Task: estimate the PBE result for the neutral V(N) defect (next to 1 Al) in AlSc3Y2N6 (Cm) (36-atom supercell).
Answer: calculated HOMO-LUMO energy gap ΔE_HL 0.000 eV

Q: What does PBE give for TiZrHf2O8 (P-42m)?
A: The V/N is 10.8 Å3/atom.

Task: estimate the HSE06@PBE result for the neutral Rb(Cs) defect in SnRbCsBr6 (F-43m) (36-atom supercell).
Answer: calculated HOMO-LUMO energy gap ΔE_HL 2.294 eV

Task: estimate the PBE result for In5P3AsSb (R3m).
Answer: unit cell dimension a 4.337 Å, lattice constant c 53.35 Å, density ρ 4.951 g/cm3, average distance from each atom to its closest neighbor 2.624 Å and shortest nearest-neighbor distance 2.585 Å